DFT results

reaction Mo(C6H6)* → Mo* + C6H6* on Mo/Si-terminated tetragonal MoSi2(110); optB88-vdW//rev-vdW-DF2 (remark: the same calculation in rev-vdW-DF2 missed its lab check); E_a from the adsorbed reactant 1.82 eV
tetragonal MoB, (111)-oriented single crystal, current in the (111) plane at 90° to [1-10], completely diffuse boundary scattering at the surfaces; r²SCAN + a Boltzmann size-effect model (remark: not checked against measurements; its bulk resistivity comes from a calculation that missed its lab check); ρ(295 K) of a square wire, w = h = 5 nm 46.3 μΩ-cm; ρ(295 K) of a square wire, w = h = 10 nm 30.8 μΩ-cm; ρ(295 K) of a square wire, w = h = 20 nm 23.1 μΩ-cm
ferroelectric o-phase (Pca21) Hf₀.₅Zr₀.₅O₂ (001) layer between two grounded Mo (110) contacts, 8 cation planes thick, ordered alloy, bcc Mo strained to fit the film, abrupt single-domain model, polarization counted from cubic fluorite, with W in place of the metal of the electrode's first plane at its top interface, polarized away from the top interface, planes counted from the interface that the polarization points away from; r²SCAN+rVV10 (remark: not checked against measurements); average cation Bader charge in cation layer 1 2.44 e; average cation Bader charge in cation layer 2 2.67 e; average cation Bader charge in cation layer 3 2.67 e; average cation Bader charge in cation layer 4 2.67 e; average cation Bader charge in cation layer 5 2.67 e; average cation Bader charge in cation layer 6 2.67 e
interstitial H atom near the interface of Al₂SiO₅ with GaN(0001), a-Al₂SiO₅ on N-face GaN(000-1), interface 2, 2.3 Å into the a-Al₂SiO₅, 2 O neighbours for q = +1, 1 Al for q = -1; HSE06 (remark: one site in one model; a metastable level; the H stays a proton, with its electrons on the stack's own atoms; this method missed its lab check); 0/-1 CTL relative to the GaN VBM 1.14 eV; trap depth below the GaN conduction band edge, 0/-1 transition 2.07 eV; E(0/-1) − E_V, with E_V of amorphous Al₂SiO₅ 2.05 eV; thermodynamic transition level (0/-1), energy below the conduction band minimum of amorphous Al₂SiO₅ 3.66 eV
Ga atom occupying an Ru site in amorphous Ru₈₀P₂₀, averaged over sites; RPBE on r²SCAN geometries (remark: not checked against measurements; a learned potential made the glass); formation energy of the substitutional atom, bulk Ga and Ru references -0.57 eV
amorphous gallium zinc oxide with an atomic Ga:Zn ratio of 1:1, Ga atom (with a share of the trapped electrons; neighbours O at 1.90, 1.91 and 1.91 Å; nearest metal Ga at 2.54 Å; 1.88 Å from the defect) at an O vacancy (charge 0; the missing O was bonded to 3 Ga; nearest metals Ga at 1.5 Å, Ga at 1.9 Å, Ga at 2.1 Å, Zn at 3.2 Å and Zn at 3.6 Å); LAK on r²SCAN geometries (remark: such values missed their lab check; a learned potential made the glass; includes a lasting rearrangement of the glass); quadrupole interaction constant C_Q of the ⁷¹Ga nucleus -24.1 MHz; quadrupolar asymmetry 0.46
pseudomorphic Si0.5Ge0.5 on Si(001), Si vacancy (charge 0; 4.9 Å into the Si0.5Ge0.5 from the interface; nearest its centre are Si at 2.0 Å, Si at 2.0 Å and Ge at 2.1 Å) in a stack; PBEsol on HSE06 geometries (remark: atoms' shifts narrowly missed their lab check; one small model of the interface); initial-state contribution to the defect-induced Ge 2p binding-energy shift ΔE_B, averaged over 3 atoms at a distance of 3.9 Å from the defect center -0.07 eV; initial-state shift in the 2p binding energy of one silicon atom caused by the defect centered 3.9 Å away -0.06 eV; initial-state contribution to the defect-induced Si 2p binding-energy shift ΔE_B, averaged over 2 atoms at a distance of 4.0 Å from the defect center -0.10 eV; initial-state shift in the 2p binding energy of one germanium atom caused by the defect centered 4.0 Å away -0.09 eV; initial-state shift in the 2p binding energy of one silicon atom caused by the defect centered 4.4 Å away 0.00 eV
amorphous InGaZnO4 (cooled at 3 K/ps), O atom (neighbours Ga at 1.83 Å (which has 4 O), Zn at 1.98 Å (5 O), Zn at 2.02 Å (4 O), In at 2.24 Å (6 O); 2.24 Å from the defect) at an O vacancy (charge +2; the missing O was bonded to 2 Ga and 2 Zn; nearest metals Ga at 2.1 Å, Zn at 2.2 Å, Zn at 2.3 Å, Ga at 2.4 Å and In at 3.4 Å); HSE06 ΔSCF on r²SCAN geometries (remark: not checked against measurements; a learned potential made the glass; without the cell's charged background, about 0.2 eV higher per unit of positive charge); ΔE_B(O 1s) with respect to the pristine-film O average 0.00 eV